According to LAK on r2SCAN geometries, an In atom (with a share of the trapped electrons; neighbours O at 2.09, 2.20, 2.37 and 2.59 Å; nearest metal Ga at 2.75 Å; 2.71 Å from the defect) at interstitial H (charge -1; as a hydroxyl; nearest metals Zn at 2.2 Å, In at 2.6 Å, Ga at 2.6 Å, In at 2.7 Å and In at 2.8 Å) in amorphous InGaZnO4 generated with a cooling rate of 3 K/ps (remark: such values missed their lab check, which had only other elements; a learned potential made the glass; metals trap two of the electrons, and in HSE06 such forms are almost never as stable as charge +1; includes a lasting rearrangement of the glass) has a ¹¹⁵In C_Q of -431 MHz and an electric-field-gradient (EFG) asymmetry η of 0.73.